First-principles data

Calculations on a Ga atom (bonded to 4 O; 2.82 Å from the defect) at an O vacancy holding one H (charge -1; as H on metal; the missing O was bonded to 1 In, 1 Ga and 2 Zn; nearest metals Ga at 1.7 Å, Zn at 2.0 Å, Zn at 2.4 Å, In at 3.1 Å and Ga at 3.2 Å) in non-crystalline InGaZnO₄ with DFT (r2SCAN) (remark: not checked against measurements; a learned potential made the glass; it may ionize in a larger cell; metals trap two of the electrons, and in HSE06 such forms are almost never as stable as charge +1; without the cell's charged background, about 0.2 eV higher per unit of positive charge; with the core hole its sign may differ) yield an initial-state Ga 1s binding energy relative to the average for gallium in the defect-free film of -0.01 eV and an initial-state Ga 1s core-level shift (CLS) from the same atom's binding energy in the pristine structure of -0.01 eV.